Calculated properties

first transition state encountered when aqueous F⁻ breaks the Sn-O bond of Sn(OH)F2-OSn(OH)3 (a cluster representing SnO2), 3 further explicit waters, etchant at 1 mol/L, a path on which the metal first binds the new group; at this point: Sn-F forms and H transfer / B3LYP-D4/C-PCM (remark: the vibrations don't confirm a saddle) / Sn–O distance to the leaving group: 2.098 angstrom / magnitude of the imaginary vibrational frequency: 22 cm^-1 / internuclear distance of the nascent Sn–F bond: 3.424 angstrom / angle between the incoming and leaving groups at the reaction center: 91 °